Q: What does optPBE-vdW give for Cd at the Sn position in Ge1 Pd5 Sn1 (P4/mmm) (1 in 4)?
A: The density of electronic states g(E) within roughly 0.4 eV on either side of the Fermi level is 0.261 states/eV per atom.

Task: estimate the r²SCAN result for Sc at the Y position (next to 2 Cu, 3 S and 1 Se) in Cu1 S2 Se1 Y4 (P2/m) (1 in 16).
Answer: density of electronic states g(E) within roughly 0.4 eV on either side of the Fermi level 0.505 states/eV per atom

Q: What does r2SCAN+rVV10 give for a neutral Mg vacancy in Mg3Y3IrPt2 (P31m) (27-atom cell)?
A: The density of electronic states g(E) within roughly 0.4 eV on either side of the Fermi level is 0.597 states/eV per atom.

Q: What does r²SCAN give for MgSc4PdCu2 (R-3m)?
A: The density of electronic states g(E) within roughly 0.4 eV on either side of the Fermi level is 0.751 states/eV per atom.

Task: estimate the PBEsol result for Nb2Co3Cu (Ama2).
Answer: density of electronic states g(E) within roughly 0.4 eV on either side of the Fermi level 1.408 states/eV per atom, spin polarisation near the Fermi level -1.88 % and maximum site-projected spin moment 0.291 μB

Q: What does AM05 give for a neutral Sb self-interstitial in Au1 Sb1 Sn1 (P3m1) (27-atom cell)?
A: The density of electronic states g(E) within roughly 0.4 eV on either side of the Fermi level is 0.469 states/eV per atom.

Q: What does HSE06 give for YbRh2 (Fd-3m)?
A: The density of electronic states g(E) within roughly 0.4 eV on either side of the Fermi level is 1.356 states/eV per atom, the spin polarisation near the Fermi level is -13.70 % and the maximum site-projected spin moment is 0.100 μB.

Q: What does LDA give for Ge at the Si position in magnesium silicide (Pnma) (1 in 16)?
A: The density of electronic states g(E) within roughly 0.4 eV on either side of the Fermi level is 0.233 states/eV per atom.

Q: What does PBEsol give for Zn at the Pd position (site 1 of 4) in Pd9 Sb2 Ta1 (P4/mmm) (11.1% Zn)?
A: The density of electronic states g(E) within roughly 0.4 eV on either side of the Fermi level is 0.840 states/eV per atom.

Q: What does PBEsol give for a neutral interstitial B atom in Al2 La1 Y1 (Fm-3m) (32-atom cell)?
A: The density of electronic states g(E) within roughly 0.4 eV on either side of the Fermi level is 0.536 states/eV per atom.

Q: What does r2SCAN-L give for Co6 S8 Sr1 (R-3) (remark: doubtful: the average over energy may be far from the value at the Fermi level itself, and can even change the other way)?
A: The density of electronic states g(E) within roughly 0.4 eV on either side of the Fermi level is 0.592 states/eV per atom.

Q: What does r²SCAN give for a neutral Ge vacancy in Ge1 Si3 Ti4 (P2/m) (32-atom cell)?
A: The density of electronic states g(E) within roughly 0.4 eV on either side of the Fermi level is 0.615 states/eV per atom.

Q: What does PBEsol give for a neutral interstitial C atom in Hf4 N3 Si1 (P63/mmc) (48-atom cell)?
A: The density of electronic states g(E) within roughly 0.4 eV on either side of the Fermi level is 0.307 states/eV per atom.

Task: estimate the HSEsol result for Si substituting for Ge in Mo4GaGeC2 (P-6m2) (1 in 4).
Answer: density of electronic states g(E) within roughly 0.4 eV on either side of the Fermi level 0.433 states/eV per atom

Task: estimate the OFR2 result for Hf3Zr3ZnBi2 (P31m).
Answer: density of electronic states g(E) within roughly 0.4 eV on either side of the Fermi level 0.618 states/eV per atom

Task: estimate the PBEsol result for Rh at the Ir position in Ir1 La3 O7 (Cmcm) (1 in 4).
Answer: density of electronic states g(E) within roughly 0.4 eV on either side of the Fermi level 0.404 states/eV per atom, spin polarisation near the Fermi level -34.02 %, net spin magnetization integrated over the cell 7.589 μB and maximum site-projected spin moment 0.958 μB